Calculated properties

## olivine-type LiFeAsO4
r2SCAN+U results
modulus of rigidity: 44 GPa
tensile modulus: 114 GPa

## NaMn2Ge2 (space group I4/mmm, #139)
r²SCAN results
modulus of rigidity: 31 GPa
tensile modulus: 78 GPa

## NaEuIrH6 (space group F-43m, #216)
r²SCAN results
modulus of rigidity: 27 GPa
tensile modulus: 68 GPa

## Hf3Co4Si4 (space group Immm, #71), non-spin-polarized
r²SCAN results
modulus of rigidity: 120 GPa
tensile modulus: 299 GPa

## RbCd4P3 (space group R-3m)
r2SCAN+rVV10 results
modulus of rigidity: 26 GPa
tensile modulus: 65 GPa

## Y2Cu2Se (space group R-3m, #166)
r2SCAN+D4 results
modulus of rigidity: 25 GPa
tensile modulus: 69 GPa

## CsErCdTe3 (space group Cmcm, #63)
r2SCAN+rVV10 results
modulus of rigidity: 15 GPa
tensile modulus: 37 GPa

## NdScO3 (space group P63cm, #185)
r²SCAN results
modulus of rigidity: 69 GPa
tensile modulus: 179 GPa

## Fe6SiB2 (space group P-62m, #189)
r²SCAN results
modulus of rigidity: 107 GPa
tensile modulus: 276 GPa

## ScHfRuRh (space group F-43m, #216)
r²SCAN results
modulus of rigidity: 84 GPa
tensile modulus: 217 GPa

## SrAlGeF (space group P4/nmm, #129)
r²SCAN results
modulus of rigidity: 35 GPa
tensile modulus: 87 GPa

## ZrTaO4 (space group P21/c, #14)
r2SCAN+rVV10 results
modulus of rigidity: 79 GPa
tensile modulus: 213 GPa

## alpha-Ni2P2O7
r2SCAN+U results
modulus of rigidity: 67 GPa
tensile modulus: 172 GPa

## SbSe2 (space group P-3m1, #164)
r2SCAN+rVV10 results
modulus of rigidity: 13 GPa
tensile modulus: 34 GPa

## Sc3MgIr2 (space group P-3m1, #164)
r²SCAN results
modulus of rigidity: 58 GPa
tensile modulus: 151 GPa

## Cu2WO5 (space group C2/m, #12)
r2SCAN+U results
modulus of rigidity: 23 GPa
tensile modulus: 61 GPa